compound, symmetry, case, theory, remark, result
SiO₂/Si₃N₄, -, N atom (bonded to 3 Si at 1.72 to 1.91 Å; 1.9 Å from the defect's centre; 5.0 Å into the amorphous Si3N4 from the interface) at a Si dangling bond (backed by three N) (charge -1; 6.9 Å into the amorphous Si3N4 from the interface) in a stack, HSE06 ΔSCF, atoms' shifts narrowly missed their lab check; one small model of the interface, "ΔBE (N 1s, same atom, with defect minus without) -1.46 eV"
amorphous InGaZnO4, -, "O atom (bonded to 1 In and 2 Ga; 2.89 Å from the defect) at interstitial H (charge -1; as a hydroxyl; nearest metals Ga at 2.5 Å, Ga at 2.7 Å, In at 2.8 Å, Ga at 3.2 Å and Zn at 3.2 Å)", r2SCAN meta-GGA, "such values missed their lab check; a learned potential made the glass; it may ionize in a larger cell; metals trap two of the electrons, and in HSE06 such forms are almost never as stable as charge +1; includes a lasting rearrangement of the glass", electric quadrupole coupling constant C_Q of the O-17 nucleus 6.01 MHz; electric field gradient asymmetry parameter 0.22
titanium trialuminide, No. 139, "shear displacement by [010] across the (001) plane, d = 2.14 Å between the atomic planes on either side of the cut", r2SCAN meta-GGA, -, slip vector magnitude 3.825 Å
amorphous SiO₂ with 4.1 OH groups per square nanometer, -, "reaction O-H* + AlMe2(OiPr) → O-AlMe(OiPr)* + CH4 (first ligand exchange), 1.45 nm² slab cell", HSE06-D3(BJ)//r2SCAN+rVV10, not checked against measurements; includes a rearrangement after desorption; one patch of a glass that a learned potential made; the reference surface relaxed to a lower form, energy required to desorb the gaseous product -0.76 eV
combined attack of H₃PO₄ and H₃O⁺ on a SiF₃-OSi(OH)₃ cluster representing SiO₂ with Si–O bond rupture in aqueous medium, -, "3 further explicit waters, etchant at 1 mol/L, its parts already together, a second alternative to the lowest path found, associative path", LC-ωPBE-D3(BJ)/SMD//B3LYP-D4, this method missed its lab check, ΔG‡ at 25 °C (maximum rise in G from the reactants or any prior minimum) 58.6 kJ/mol
reaction Mo(acac)3(g) + 3/4 (CH3)3CNH2(g) → Mo(s) + 3/4 CH3CN(g) + 27/4 C2H4(g) + 3 CO2(g), -, acac: acetylacetonate, rev-vdW-DF2, "this method missed its lab check, putting depositions too far uphill", "electronic contribution to the reaction energy 6.90 eV; Gibbs reaction energy at 200 °C, all gases at 1 bar each -0.29 eV; Gibbs reaction energy at 300 °C, all gases at 1 bar each -1.64 eV; Gibbs reaction energy at 400 °C, all gases at 1 bar each -2.98 eV"
a 5-layer stack of MoS2 in AbA BcB CbC BcB CbC stacking, -, "sites lettered from the bottom, anions in capitals", r2SCAN+rVV10, not checked against measurements, change in average atomic-site electrostatic potential from layer 1 to layer 2 (numbered from the bottom up) -47.6 mV; transferred electron density Δn from layer 1 (lower) to layer 2 (upper) 1.70 ×10¹² cm⁻²; change in average atomic-site electrostatic potential from layer 2 to layer 3 (numbered from the bottom up) -1.0 mV; transferred electron density Δn from layer 2 (lower) to layer 3 (upper) -0.02 ×10¹² cm⁻²; change in average atomic-site electrostatic potential from layer 3 to layer 4 (numbered from the bottom up) -0.2 mV; transferred electron density Δn from layer 3 (lower) to layer 4 (upper) 0.00 ×10¹² cm⁻²
T-phase (P4mm) PbTiO₃ (001) layer between two grounded Pt (001) contacts, -, "13 cation planes thick, ending in PbO, fcc Pt strained to fit the film, abrupt single-domain model", r2SCAN+rVV10, this method missed its lab check; includes any change in the interface's bonding, change in electron Schottky barrier height on polarization reversal (P away from minus toward the electrode) 0.35 eV; ferroelectric modulation of the electron barrier height after scaling to a thick film (polarisation away from minus towards the electrode) 0.36 eV; effective screening length of the metal–ferroelectric interface 0.018 Å